Formula; Case; Theory; Ta-N internuclear distance for the bond broken in going from reactants to products [Å]; Mayer bond order for the tantalum–nitrogen bond that undergoes cleavage in the reaction; Al-H internuclear distance for the bond broken in going from reactants to products [Å]; Mayer bond order for the aluminum–hydrogen bond that undergoes cleavage in the reaction; d(Ta–H) for the bond formed by the reaction [Å]; MBO of the Ta–H bond that forms in the reaction
the product complex of the gas-phase ligand exchange Ta((CH3)3CN)(N(CH3)2)3 + AlH(CH3)2 → TaH((CH3)3CN)(N(CH3)2)2 + Al(N(CH3)2)(CH3)2; singlet; ωB97X-D3(BJ); 2.25; 0.55; 4.21; 0.00; 1.82; 0.98